Mn8Si2B3 [Pmmn] by r2SCAN -> elastic constant (C44) 120 GPa, elastic constant (C55) 141 GPa, elastic constant (C66) 147 GPa
La4P3S [Cmmm] by r2SCAN+rVV10 -> elastic constant (C11) 140 GPa, elastic constant (C12) 28.0 GPa, elastic constant (C13) 72.4 GPa, elastic constant (C22) 188 GPa, elastic constant (C23) 28.4 GPa, elastic constant (C33) 142 GPa
Sc2ZrZn2 [Cmcm] by r2SCAN -> elastic constant (C11) 115 GPa, elastic constant (C12) 68.7 GPa, elastic constant (C13) 68.3 GPa, elastic constant (C22) 163 GPa, elastic constant (C23) 25.9 GPa, elastic constant (C33) 157 GPa
Mg2PtAu6 [C2/m] by r2SCAN -> elastic constant (C46) 2.4 GPa
Y2Pd3Al [P63/mmc] by r2SCAN -> elastic constant (C11) 204 GPa, elastic constant (C12) 63.0 GPa, elastic constant (C13) 75.9 GPa, elastic constant (C33) 208 GPa, elastic constant (C44) 24.4 GPa
Ba8Bi4O17 [P1] by r2SCAN -> elastic constant (C44) 30.7 GPa, elastic constant (C55) 29.6 GPa, elastic constant (C66) 35.2 GPa, elastic constant (C14) -3.2 GPa, elastic constant (C15) -0.6 GPa, elastic constant (C16) -1.1 GPa
La8GeSe4S3 [R-3m] by r2SCAN+rVV10 -> elastic constant (C11) 128 GPa, elastic constant (C12) 40.4 GPa, elastic constant (C13) 59.5 GPa, elastic constant (C33) 110 GPa, elastic constant (C44) 62.6 GPa, elastic constant (C14) -27.0 GPa
Zn2As2O7 [C2/c] by r2SCAN -> elastic constant (C44) 53.0 GPa, elastic constant (C55) 44.3 GPa, elastic constant (C66) 31.9 GPa, elastic constant (C15) -32.4 GPa, elastic constant (C25) -23.4 GPa, elastic constant (C35) -25.2 GPa